Computed values

According to TASK, oxygen vacancy with incorporated hydrogen near the interface between amorphous ZrO2 and the amorphous Al2O3 beneath it (0.1 Å into the a-Al2O3 from interface 1) (remark: one site in one model; a metastable level in HSE06; the passivant doesn't stay bonded at the defect; a nearby site is lower; a lower state of another sort isn't counted; includes a wider rearrangement of the stack; the same calculation in HSE06 missed its lab check) has a trap energy ET − EV for the +3/+2 transition, with respect to the a-ZrO2 valence band of 4.18 eV.